At the DFT (r2SCAN) level, a neutral barium-site vacancy (site 1 of 2) in Ba₃O₉TaTi₂ in Cmmm, orthorhombic (pure-element reservoirs, 30-atom supercell) (remark: doubtful: it includes the strain energy of another functional's geometry) shows an E_f of 3.91 eV.
At the WC level, a neutral silicon-site vacancy in Ge₃N₈Si₃ in P-6, hexagonal (pure-element reservoirs, 28-atom supercell) (remark: doubtful: it includes the strain energy of another functional's geometry) shows an E_f of 11.54 eV.
At the DFT-PBEsol level, a neutral Se vacancy in Cd2SSe in P-4m2 (32-atom cell, from the pure elements) shows an E_f of 2.79 eV.
At the MACE-MPA-0 (machine-learned potential) level, a neutral silicon-site vacancy (site 1 of 4) in C₅Si₄Ta in P3m1, trigonal (pure-element reservoirs, 40-atom supercell) shows an E_f of 6.27 eV.
According to DFT-PBE, a neutral aluminum-on-gallium antisite (site 1 of 5) in AlGa₅N₆ in Cm, monoclinic (pure-element reservoirs, 24-atom supercell) has an E_f of -1.87 eV.
According to DFT-PBE, a neutral molybdenum-site vacancy (site 1 of 2) in MoN₂Nb in P3m1, trigonal (pure-element reservoirs, 32-atom supercell) has an E_f of 2.23 eV.
At the MACE-MPA-0 (machine-learned potential) level, a neutral indium-on-aluminum antisite in AlInN₃Sc in P3m1, trigonal (pure-element reservoirs, 24-atom supercell) shows an E_f of 3.15 eV.
According to DFT (r2SCAN), a neutral zinc-site vacancy (next to 3 S and 1 Se) in SSeZn₂ in R3m, rhombohedral (pure-element reservoirs, 28-atom supercell) has an E_f of 4.13 eV.
At the rev-vdW-DF2 level, a neutral Se-on-S antisite in Zr2SSe3 in Cm (36-atom cell, from the pure elements) shows an E_f of 0.52 eV.
At the DFT (r2SCAN) level, a neutral hafnium-on-niobium antisite in C₅Hf₃Nb₂ in C2/m, monoclinic (pure-element reservoirs, 30-atom supercell) shows an E_f of -0.87 eV.
According to MACE-MPA-0 (machine-learned potential), the neutral oxygen interstitial in C₃Hf₄N in Pm-3m, cubic (pure-element reservoirs, 32-atom supercell) has an E_f of 0.50 eV.
At the DFT (r2SCAN) level, a neutral hafnium-site vacancy in hafnium diboride (HfB₂) in P-3m1, trigonal (supercell of 54 atoms, under boron-rich conditions) shows an E_f of 2.02 eV.
At the PBE+D3 level, a neutral oxygen-site vacancy (site 5 of 6) in Al₃GaO₆ in Cm, monoclinic (pure-element reservoirs, 40-atom supercell) (remark: doubtful: it includes the strain energy of another functional's geometry) shows an E_f of 6.56 eV.
According to r2SCAN+D3(BJ), a neutral Ta vacancy in TaWSe4 in P-3m1 (36-atom cell, from the pure elements) has an E_f of 4.60 eV.
At the DFT (LDA) level, a neutral sulfur-site vacancy (6-fold site) in Ba₃S₅Sn in I4/mcm, tetragonal (pure-element reservoirs, 36-atom supercell) (remark: doubtful: it includes the strain energy of another functional's geometry) shows an E_f of 1.37 eV.
According to DFT-PBE, a neutral silicon-site vacancy in PdPtSi in F-43m, cubic (pure-element reservoirs, 24-atom supercell) has an E_f of 1.95 eV.